We ran HSE06 on CuOSSc (P4/nmm) and found that its calculated smallest direct gap is 2.791 eV and its hole mass (harmonic mean over directions) is 0.728 m_e. We ran HSE06 on the Rb_Ba defect in barium platinum gallium germanide (Ba2Pt6GaGe) (R-3m) (1 in 6) and found that its substitution energy is 2.08 eV. We ran WC on the (110) face of indium titanium oxide (In2Ti2O7) (C2/m) (5.2 Å film) (remark: doubtful: it includes the strain energy of another functional's geometry) and found that its surface energy is 1.01 J/m2. When orthorhombic ZnSiN2 (Pna21) is calculated with RS-DDH, the calculated widest gap near the Fermi level is 5.255 eV and the calculated gap between filled and empty levels is 5.255 eV. We ran PBEsol+D3 on the CsFI(110) surface (I4/mmm) (9.3 Å film) and found that its ionization potential is 5.01 eV. When the (001) face of SrMgAu intermetallic (Pnma) (17.8 Å film) is calculated with r²SCAN, the density of states within about 0.2 eV of the Fermi level is 0.546 states/eV per atom. We ran HSE06 on the (010) face of lithium thallium zinc selenide (LiTlZnSe2) (C2/m) (4.1 Å film) and found that its calculated smallest direct gap is 3.229 eV. We ran PBEsol on the (010) face of tungsten vanadium oxide (WVO4) (Pbcn) (5.5 Å film) (remark: not the ground state) and found that its magnetic moment is 0.50 μB/atom. When the (11-20) face of CoPd intermetallic (P-6m2) (6.6 Å film) is calculated with GAM (remark: doubtful: it includes the strain energy of another functional's geometry), the surface energy is 1.63 J/m2. We ran LDA on the (010) face of TiTa2Mo intermetallic (Immm) (6.9 Å film) and found that its calculated band gap is 0.00 eV. When the (110) face of lead tin sulfide (Pb5SnS6) (P2/m) (10.8 Å film) is calculated with LDA, the calculated smallest direct gap is 0.491 eV. We ran rev-vdW-DF2 on the AsCuIn2S2(100) surface (I-4m2) (8.1 Å film) and found that its ionization potential is 4.95 eV. We ran PBEsol on the (010) surface of SrSn5Te6 (C2/m) (13.5 Å film) and found that its electron affinity is 4.34 eV. We ran HSE06 on a neutral Pt vacancy (next to 8 Pt, 2 Sb and 2 Zn) in Pt6ZnSb (P4/mmm) (32-atom cell, from the pure elements) (remark: doubtful: it includes the strain energy of another functional's geometry) and found that its formation energy is 1.10 eV. When the neutral Va_O defect (site 1 of 5) in scandium zinc oxide (Sc2Zn2O5) (R3m) (36-atom cell) is calculated with RS-DDH, the calculated gap between filled and empty levels is 2.337 eV. When the neutral Te_Se defect (next to 2 Mo and 1 Nb) in a sheet of Mo2NbSe4Te2 (27-atom cell, from the pure elements) is calculated with r2SCAN+SOC (remark: doubtful: it includes the strain energy of another functional's geometry), the formation energy is 0.64 eV. We ran PBEsol on RhCoCu2Al6 intermetallic (P3m1) and found that its bulk modulus is 131 GPa. We ran HSEsol on TaNb2Ru5 intermetallic (Pbam) and found that its density of states within about 0.4 eV of the Fermi level is 0.330 states/eV per atom. We ran HSE06 on the Na_Ca defect in calcium palladium zinc silicide (Ca2PdZn4Si3) (P-4m2) (1 in 8) and found that its substitution energy is 1.60 eV. We ran HSE06 on cobalt indium tin antimonide (Co2In2SnSb) (Cm) and found that its density of states within about 0.4 eV of the Fermi level is 0.474 states/eV per atom. When the neutral O_i defect in Ca2YCu2 intermetallic (P4/mbm) (30-atom cell, from the pure elements) is calculated with r2SCAN-L (remark: doubtful: it includes the strain energy of another functional's geometry), the formation energy is -6.02 eV. When the neutral Va_Ti defect (site 2 of 3) in Ti5In2 intermetallic (C2/m) (28-atom cell) is calculated with WC, the density of states within about 0.4 eV of the Fermi level is 1.248 states/eV per atom. We ran HSE06 on the W_Nb defect in BaHfNaNbO6 (F-43m) (1 in 4) (remark: doubtful) and found that its net spin moment of the cell is 0.500 μB and its largest spin moment on one atom is 0.276 μB. When the N_S defect (next to 3 Hf) in HfS2Se4Sn2 (P3m1) (1 in 8) is calculated with CAM-B3LYP, the calculated gap between filled and empty levels is 0.000 eV. We ran LDA on RuFeRhGa (F-43m) and found that its magnetic moment is 0.98 μB/atom. When La4CuPdSn8 intermetallic (Cm) is calculated with r²SCAN, the density of states within about 0.4 eV of the Fermi level is 0.349 states/eV per atom and the energy of mixing from La2CuSn4 and La2PdSn4 in the Amm2 structure is -4.830 meV/atom. When a neutral Li interstitial in Hg2TeBr3 (P21/c) (24-atom cell) is calculated with r²SCAN, the net spin moment of the cell is 1 μB and the largest spin moment on one atom is 0.306 μB. When the (10-10) face of Ca2Pd4InSn intermetallic (P-3m1) (11.8 Å film) is calculated with HSE06, the work function is 3.34 eV. We ran PBEsol+DMFT on Mg substituting for Sn in Ru4Zn2SnGe (P4/mmm) (1 in 4) and found that its largest lasting moment of a d shell in the paramagnet is 0.210 μB and its largest instantaneous moment of a d shell is 1.444 μB. When Li2PbS2Se2Sn (C2) is calculated with r²SCAN, the lattice constant a is 10.65 Å, the lattice constant b is 6.856 Å and the lattice constant c is 6.800 Å. When AgRh3Ni4Pt (Cm) is calculated with r²SCAN, the calculated band gap is 0.00 eV. We ran r2SCAN+D3(BJ)-ATM on Ge substituting for Cu in chalcopyrite CuAlS2 (I-42d) (1 in 10) and found that its substitution energy is 3.55 eV.